compound & case & theory & remark & result \\
\hline
amorphous Ga2O3 & O atom (bonded to 3 Ga; 2.74 Å from the defect) at interstitial H (charge +1; as a hydroxyl; nearest metals Ga at 2.4 Å, Ga at 2.6 Å, Ga at 2.6 Å, Ga at 3.1 Å and Ga at 3.4 Å) & r2SCAN meta-GGA & not checked against measurements; a learned potential made the glass; includes a lasting rearrangement of the glass; without the cell's charged background, about 0.2 eV higher per unit of positive charge; with the core hole its sign may differ & initial-state O 1s core-level binding energy shift relative to the O average in the defect-free film -0.02 eV; initial-state O 1s core-level binding energy shift relative to the same atom in the defect-free structure 0.13 eV \\
N at the Σ5 symmetric tilt grain boundary on the (210) plane with [001] tilt axis in fcc Cu & areal solute density 1/0.86 nm⁻² & RPBE & the same calculation in r2SCAN missed its lab check & solute binding energy at the most stable site relative to an interstitial site in bulk Cu, negative if bound -0.61 eV \\
amorphous TiO$_{2}$ surface bearing 4.1 OH groups per nm² & reaction C3H9Si* + H2O → C3H10OSi + H* at a full inhibitor layer of (dimethylamino)trimethylsilane (bound by SiMe3(NMe2) + H* → SiC3H9* + C2H7N; 3.4 per nm²), at a gas pressure of 10 Pa, in a 1.46 nm² simulation cell & transition-state theory on ωB97M-V//r2SCAN+rVV10 & r2SCAN+rVV10 missed its lab check on layers' densities and losses; one patch of a glass that a learned potential made; with estimated vibrations & log10 of the forward rate constant from the adsorbed state (s⁻¹) at 250 °C -0.8 \\
O interstitial at the asymmetric 77° (9 -5 -4 -3)/(-3 8 -5 -7) grain boundary in hcp Ru & site 60 of 116, sorted from most to least stable with an ML potential, 1.09 solute atoms nm⁻² & PBEsol + Landauer transport & the same calculation in r2SCAN missed its lab check on pure metals' clean boundaries & added area-specific resistance vs. the undoped boundary 0.093 fΩ m²; area-specific resistance 0.799 fΩ m²; ⟨R⟩ for electrons impinging from the (9 -5 -4 -3) grain 54.2 %; ⟨R⟩ for electrons impinging from the (-3 8 -5 -7) grain 57.6 %; ballistic Landauer conductance per unit area 0.6992 ×10¹⁵ S/m² \\